First-principles data

According to ωB97M-V//ωB97X-D3(BJ), the pre-reactive complex for gas-phase ligand exchange between Rh(CH₂CHCH₂)₃ and AlH(CH₃)₂ to form RhH(CH₂CHCH₂)₂ and Al(CH₂CHCH₂)(CH₃)₂ (S = 0) (remark: not checked against measurements) has an enthalpy relative to the separated reactants at 298 K of -48.0 kJ mol⁻¹.
At the PBE0-D3(BJ)//ωB97X-D3(BJ) level, the reactant complex of the gas-phase reaction HfCp2Cl2 + Si(OH)(CH3)(OSiH3)2 → Hf(OSi(CH3)(OSiH3)2)CpCl2 + CpH (singlet; second reactant: a molecular model of a silanol beside a methyl; surface modeled: a low-k organosilicate) (remark: not checked against measurements) shows an enthalpy relative to the separated reactants at 298 K of -41.0 kJ mol⁻¹.
According to PW6B95-D3(BJ)//ωB97X-D3(BJ), the entrance-channel complex of the gas-phase TiCl₄ + HCOOH → Ti(HCOO)Cl₃ + HCl protolysis (S = 0) (remark: not checked against measurements) has an enthalpy relative to the separated reactants at 298 K of -35.5 kJ mol⁻¹.
According to PW6B95-D3(BJ)//ωB97X-D3(BJ), the complex formed between TaBr₅ and CH₃ prior to the gas-phase abstraction yielding TaBr₄ and CH₃Br (calculated as a doublet) (remark: not checked against measurements; strong spin-orbit coupling is left out) has an enthalpy relative to the separated reactants at 298 K of -28.6 kJ mol⁻¹.
According to ωB97M-V//ωB97X-D3(BJ) (ωB97X-V for some structures), the reactant complex of the gas-phase ligand exchange Ni(tmeda)Cl2 + Si2H6 → NiH(tmeda)Cl + SiH3SiH2Cl (triplet; tmeda: tetramethylethylenediamine) (remark: not checked against measurements) has an enthalpy relative to the separated reactants at 298 K of -25.5 kJ mol⁻¹.
At the r2SCAN-D4//ωB97X-D3(BJ) (ωB97X-V for some structures) level, the reactant complex of the gas-phase oxidative addition MoCp(CO)(NO) + H2O → MoHCp(OH)(CO)(NO) (S = 0) (remark: not checked against measurements) shows an enthalpy relative to the separated reactants at 298 K of -96.4 kJ mol⁻¹.
According to PW6B95-D3(BJ)//ωB97X-D3(BJ), the reactant complex of the gas-phase ligand exchange Rh(acac)(cod) + BH3 → RhH(cod) + BH2OC(CH3)(CHC(CH3)(O)) (singlet; acac: acetylacetonate, cod: 1,5-cyclooctadiene) (remark: not checked against measurements) has an enthalpy relative to the separated reactants at 298 K of -71.3 kJ mol⁻¹.
According to ωB97M-V//ωB97X-D3(BJ), the entrance-channel complex of the gas-phase Al(CH₃)₂Cl + H₂O₂ → Al(CH₃)₂(OOH) + HCl protolysis (S = 0) (remark: not checked against measurements) has an enthalpy relative to the separated reactants at 298 K of -83.6 kJ mol⁻¹.
At the ωB97M-V//ωB97X-D3(BJ) level, the entrance-channel complex of the gas-phase MoF₆ + N₂H₄ → Mo(NH₂NH)F₅ + HF protolysis (S = 0) (remark: not checked against measurements) shows an enthalpy relative to the separated reactants at 298 K of -77.4 kJ mol⁻¹.
According to PW6B95-D3(BJ)//ωB97X-D3(BJ), the reactant complex of the gas-phase reaction Al(CH3CH(CH3)O)(CH3)2 + SiH3NHSiH3 → Al(N(SiH3)2)(CH3)2 + CH3CH(CH3)OH (singlet; second reactant: a molecular model of an imide bridge; surface modeled: silicon nitride) (remark: not checked against measurements) has an enthalpy relative to the separated reactants at 298 K of -71.9 kJ mol⁻¹.
According to PW6B95-D3(BJ)//ωB97X-D3(BJ), the reactant complex of the gas-phase protolysis AlCl3 + H2O2 → Al(OOH)Cl2 + HCl (singlet) (remark: not checked against measurements) has an enthalpy relative to the separated reactants at 298 K of -100.6 kJ mol⁻¹.
At the r2SCAN-D4//ωB97X-D3(BJ) level, an intermediate of the gas-phase silylation Ru(MeCp)2 + SiH4 → Ru(MeCp)(SiH3) + MeCpH (singlet, whose only reacting bonds are the old Ru-C and the new Ru-Si; MeCpH: 1-methylcyclopentadiene) (remark: not checked against measurements) shows an enthalpy relative to the separated reactants at 298 K of 83.3 kJ mol⁻¹.
At the ωB97M-V//ωB97X-D3(BJ) level, the product complex for the gas-phase abstraction reaction IrCl₃ + H → IrCl₂ + HCl (S = 3/2) (remark: not checked against measurements; strong spin-orbit coupling is left out) shows an enthalpy relative to the separated reactants at 298 K of -214.9 kJ mol⁻¹.
According to PW6B95-D3(BJ)//ωB97X-D3(BJ), a gas-phase oxidative-addition intermediate (reactants Mo(CO)₅ + HI, product MoHI(CO)₅) (spin multiplicity 1, containing both the breaking and the forming bonds) (remark: not checked against measurements) has an enthalpy relative to the separated reactants at 298 K of -62.9 kJ mol⁻¹.
According to ωB97M-V//ωB97X-D3(BJ), the entrance-channel complex of the gas-phase InF₃ + HCOOH → In(HCOO)F₂ + HF protolysis (S = 0) (remark: not checked against measurements) has an enthalpy relative to the separated reactants at 298 K of -143.2 kJ mol⁻¹.
According to ωB97M-V//ωB97X-D3(BJ) (ωB97X-V for some structures), the exit-channel complex of the gas-phase MoCl₅ + AlH₃ → MoHCl₄ + AlH₂Cl ligand exchange (calculated as a doublet) (remark: not checked against measurements) has an enthalpy relative to the separated reactants at 298 K of -270.3 kJ mol⁻¹.